R-3m KLaS2(0001) on Pnnm Bi2O2S(110) by r2SCAN+rVV10 → work of separation (WoS) 0.376 J m-2, minimum interfacial distance 2.62 Å, interface dipole -1.54 eV